Simulation summary

## AgCu5(110) surface (No. 38), 6.7 Å thick
BEEF-vdW results
density of states within about 0.2 eV of the Fermi level: 0.328 states/eV per atom

## Ca2Au2PSb(11-20) surface (No. 156), 8.9 Å thick
HSE12s results
remark: doubtful: this k-mesh is coarse for a metal
ionization potential: 4.15 eV

## Sn2S3Te (No. 26), atomically thin sheet, 1 ML
DFT (LDA) results
density of states within about 0.2 eV of the Fermi level: 0.153 states/eV per atom

## CaAgGa4 (C2/m)
v2-sregTM results
density of states within about 0.4 eV of the Fermi level: 0.346 states/eV per atom

## MgNi5, thin (010)-oriented layer, around 11 angstroms thick, outermost nickel swapped out for gold
mBEEF results
density of states within about 0.2 eV of the Fermi level: 0.648 states/eV per atom
spin polarisation near the Fermi level: -50.35 %
largest spin moment on one atom: 0.637 μB

## KTlO2(11-20) surface (No. 166), 6.9 Å thick
HISS results
theoretical smallest direct gap: 3.552 eV

## Na3N (Pm-3m), C substituting for N, 1 in 8
WC results
remark: doubtful: it includes the strain energy of another functional's geometry
substitution energy: 3.69 eV

## Mo3IrPt2(100) surface (No. 10), 4.9 Å thick
r²SCAN+D3(BJ) results
work function: 5.17 eV